When TiNb2Mo (P4/mmm) is calculated with r2SCAN, the worst-axis ρ0λ is 11.9 ×10⁻¹⁶ Ω m².
When La2IrB10 (Pbam) is calculated with r2SCAN, the worst-axis ρ0λ is 33.6 ×10⁻¹⁶ Ω m².